{"formula": "Ni2B", "sg": "I4/mcm", "case": "pressurized to 6 GPa", "xc": "MS-PBEl", "electronic density of states near the Fermi level (within about 0.2 eV) [states/eV per atom]": 0.579}
{"formula": "O", "sg": "Cmcm", "xc": "rev-vdW-DF2", "calculated bandgap energy [eV]": 1.0}
{"formula": "ICl3", "sg": "P-1", "case": "pressurized to 6 GPa", "xc": "r²SCAN+D3(BJ)", "remark": "without LO-TO splitting", "highest Γ-point phonon frequency [cm⁻¹]": 367}
{"formula": "Au3Ba2Ge", "sg": "Pmm2", "xc": "GGA-PBEsol", "electronic density of states near the Fermi level (within about 0.2 eV) [states/eV per atom]": 0.552, "polycrystalline shear modulus in the Voigt-Reuss-Hill approximation [GPa]": 18.51, "VRH-averaged elastic modulus E [GPa]": 49.67, "νH": 0.342, "longitudinal sound speed in the polycrystalline material [km/s]": 2.826, "transverse elastic wave velocity in the polycrystal [km/s]": 1.386}